Cs4OsH6 [Im-3m] by r2SCAN+rVV10 => d<sub>NN</sub>(Os–H) 1.75 Å, d<sub>NN</sub>(Cs–H) 3.03 Å
SnPdSe<sub>4</sub> [C2/m] by r2SCAN+rVV10 => electron effective mass along the b axis 0.36 m0, electron effective mass at 14° from the a axis 0.41 m0, conduction-band effective mass at 14° from the normal to the (001) plane 1.9 m0
Zn<sub>2</sub>TeS [P-4m2] by r²SCAN => effective mass of holes in the a–b plane 0.38 m0, hole eff. mass (c direction) 0.78 m0
Y4ScPd5 [P4/mmm] by r²SCAN => R(450 nm) 32 %, R(550 nm) 47 %, R(633 nm) 62 %, R(650 nm) 64 %
Y2Ir7 [R-3m] by r²SCAN => ε″ (interband, 0.5 eV) 143, ε″ (interband, 0.75 eV) 73, ε″ (interband, 1 eV) 57, ε″ (interband, 1.25 eV) 47, ε″ (interband, 1.5 eV) 41, ε″ (interband, 2 eV) 31
ScDySb [P4/nmm] by r2SCAN+rVV10 => absolute value of the nuclear quadrupole coupling constant of antimony 37.9 MHz, frequency of the uppermost Sb NQR line 11.4 MHz
AlVHf [Cmcm] by r²SCAN => Hf 5d electron count per atom (filled states) 3.2, band center ε_5d − E<sub>F</sub> of occupied Hf states -1.86 eV, V 3d electron count per atom (filled states) 3.9, band center ε_3d − E<sub>F</sub> of occupied V states -1.16 eV, Al 3p electron count per atom (filled states) 2.4, band center ε_3p − E<sub>F</sub> of occupied Al states -2.51 eV
AlMg<sub>4</sub>Sc<sub>5</sub> [P4/mmm] by r²SCAN => shear modulus G 32.5 GPa, Young's modulus of elasticity 81.7 GPa, Poisson's ratio ν 0.26, ρ<sub>calc</sub> 2.59 g/cm^3, bulk modulus (K) 56.3 GPa, elastic anisotropy (universal index) 5.1
Ti<sub>3</sub>GeN<sub>2</sub> [P6<sub>3</sub>/mmc] by r²SCAN => absolute value of the nuclear quadrupole coupling constant of nitrogen 0.057 MHz, frequency of the uppermost N NQR line 0.042 MHz
Rh3Ir2 [P21/m] by r²SCAN => N_4d(E<sub>F</sub>) of Rh in states/(eV·Rh atom) 1.12, N_5d(E<sub>F</sub>) of Ir in states/(eV·Ir atom) 0.93
Hg<sub>2</sub>CaCl<sub>6</sub> [P-1] by HSE06 => calculated minimum direct band gap 3.99 eV, calculated energy gap including spin-orbit interaction 3.97 eV, calculated minimum vertical band gap in the presence of SOC 3.97 eV
In<sub>3</sub>Pd<sub>12</sub>Sc [P4/mmm] by r²SCAN => In 5p electron count per atom (filled states) 1.9, band center ε_5p − E<sub>F</sub> of occupied In states -3.62 eV
Sr2MnGaO5 [Fmmm] by r2SCAN+U => shear modulus G 60.3 GPa, Young's modulus of elasticity 155 GPa, Poisson's ratio ν 0.29, ρ<sub>calc</sub> 5.23 g/cm^3, bulk modulus (K) 121 GPa, elastic anisotropy (universal index) 0.18
Ba2Zn6Ge3 [P-62m] by r²SCAN => cell volume per atom 21.5 Å3/atom
Ag2PoSe3 [C2/c] by r2SCAN+rVV10 => cell volume per atom 23.2 Å3/atom
Na3ScRh2O6 [C2/m] by HSE06 => calculated minimum direct band gap 3.56 eV, calculated energy gap including spin-orbit interaction 3.51 eV
Ba2FeV2O8(OH) [P21/m] by r2SCAN+U => mean Bader basin volume V<sub>Bader</sub> of Ba 23.3 Å3, mean Bader basin volume V<sub>Bader</sub> of Fe 7.7 Å3, mean Bader basin volume V<sub>Bader</sub> of V 7.4 Å3, mean Bader basin volume V<sub>Bader</sub> of O 15.0 Å3, mean Bader basin volume V<sub>Bader</sub> of H 1.7 Å3
CoLiBr<sub>3</sub> [Ama2] by r2SCAN+U+rVV10 => CBM effective mass 10.00 m0
Sn<sub>4</sub>AgIr<sub>3</sub>La<sub>2</sub> [P-4m2] by r²SCAN => ΔH<sub>f</sub> -0.61 eV atom⁻¹
AuBiCl<sub>6</sub> [P-1] by r2SCAN+rVV10 => linear pressure coefficient of E<sub>g</sub> -40.9 meV/GPa, calculated ∂E<sub>g</sub>/∂(ln V) 0.63 eV, calculated dE_g^dir/d ln V 0.51 eV, bulk modulus (K) 15.5 GPa
KPbBiBr6 [P-31c] by r2SCAN+rVV10 => barycentre of the filled part of the Bi 6s band referenced to the valence band edge E<sub>v</sub> -9.29 eV, Bi 6p electron count per atom (filled states) 2.0, Br 4p electron count per atom (filled states) 5.4, barycentre of the filled part of the Br 4p band referenced to the valence band edge E<sub>v</sub> -1.40 eV
Bi<sub>7</sub>Sb [Cm] by r2SCAN+rVV10 => DOS at the Fermi level 0.067 per eV per atom
AgLiGeO<sub>3</sub> [Pnma] by r2SCAN shifted to the HSE06 gap => n<sub>∞</sub> 2.07, optical dielectric constant 4.27, RI at 589 nm 2.13, optical anisotropy Δn in the long-wavelength limit 0.100, birefringence at a wavelength of 589 nm 0.116, photon energy hν at the 1 per micron onset of direct absorption 3.61 eV
CoRbAsF<sub>6</sub> [P1] by r2SCAN+U => depth of the opposite-spin VBM below the overall VBM 0.73 eV, fully spin-polarised energy range at the bottom of the conduction band 0.79 eV